4H-silicon carbide (space group P63mc), complex formed by a Mg dopant on a Si site and a vacancy on the Si sublattice (Mg_Si–V_Si), on two quasi-cubic Si lattice sites, total spin moment 1 μB in the -1 charge state and 2 μB in the -2 charge state, a metastable rather than ground state in the -2 charge state / HSE06 + one-dimensional multiphonon theory (remark: the same atoms are lower as another defect; may be a broken-symmetry spin state; the spin is unsure; the pair isn't bound at some charges; from an extrapolated curve; other routes probably dominate; such values missed their lab check badly, and real capture can be far faster) / direct multiphonon capture cross-section at 300 K (hole capture at charge -2): 1.6e-18 cm² / direct multiphonon capture cross-section at 150 K (hole capture at charge -2): 1e-18 cm² / direct multiphonon capture cross-section at 450 K (hole capture at charge -2): 3.8e-18 cm² / direct multiphonon capture coefficient at 300 K (hole capture at charge -2): 1.4e-11 cm³/s / activation energy of the capture cross-section near 300 K (hole capture at charge -2): 0.04 eV